Calculated properties

orthorhombic ordered Ta0.5Nb0.5As0.5P0.5 (010) surface in Imm2, 10.2 Å slab / r²SCAN / γ_surf 2.65 J/m^2